Compound  Case  Method  Minimum H-Sc bond distance at the defect in the 80-site cell with one k-point [angstrom]  Minimum F-Sc bond distance at the defect in the 80-site cell with one k-point [angstrom]
cubic scandium oxide  hydrogen at an interstitial site next to a fluorine substitutional on oxygen, q = -1, point group C1  RPBE at r2SCAN's lattice  1.960  2.181